{"formula": "ordered CdTe0.25Se0.75", "sg": "Pmm2, no. 25", "xc": "HSE06 with spin-orbit coupling where it matters, at 300 K", "HSE06 density-of-states hole mass mdh [m_e]": 0.56}
{"formula": "CdBaSbF", "sg": "P4/nmm, no. 129", "xc": "HSE06 with spin-orbit coupling where it matters, at 300 K", "HSE06 density-of-states hole mass mdh [m_e]": 0.88}
{"formula": "ZnBaAsF", "sg": "P4/nmm, no. 129", "xc": "HSE06 with spin-orbit coupling where it matters, at 300 K", "HSE06 density-of-states hole mass mdh [m_e]": 1.19}
{"formula": "Cd3Te2S", "sg": "P3m1, no. 156", "xc": "HSE06 with spin-orbit coupling where it matters, at 300 K", "HSE06 density-of-states hole mass mdh [m_e]": 0.46}
{"formula": "Ca5Ga2As6", "sg": "Pbam", "xc": "HSE06 with spin-orbit coupling where it matters, at 300 K", "HSE06 density-of-states hole mass mdh [m_e]": 1.57}
{"formula": "tetragonal InTlSe2", "xc": "HSE06 with spin-orbit coupling where it matters, at 300 K", "HSE06 density-of-states hole mass mdh [m_e]": 0.63}
{"formula": "InO", "sg": "I4/mmm, no. 139", "xc": "HSE06 with spin-orbit coupling where it matters, at 300 K", "HSE06 density-of-states hole mass mdh [m_e]": 1.51}
{"formula": "Ca3AsBr3", "sg": "Pm-3m, no. 221", "xc": "HSE06 with spin-orbit coupling where it matters, at 300 K", "HSE06 density-of-states hole mass mdh [m_e]": 0.77}
{"formula": "TlSe-type InTlTe2", "xc": "HSE06 with spin-orbit coupling where it matters, at 300 K", "HSE06 density-of-states hole mass mdh [m_e]": 0.60}
{"formula": "ordered CdTe0.5Se0.25S0.25", "sg": "I-42m, no. 121", "xc": "HSE06 with spin-orbit coupling where it matters, at 300 K", "HSE06 density-of-states hole mass mdh [m_e]": 0.41}
{"formula": "ordered BeGeAs0.5P1.5", "sg": "C2, no. 5", "case": "carriers: holes", "xc": "HSE06 with spin-orbit coupling where it matters, at 300 K", "HSE06 density-of-states hole mass mdh [m_e]": 0.44}
{"formula": "ordered CdTe0.25S0.75", "sg": "P-43m, no. 215", "xc": "HSE06 with spin-orbit coupling where it matters, at 300 K", "HSE06 density-of-states hole mass mdh [m_e]": 1.20}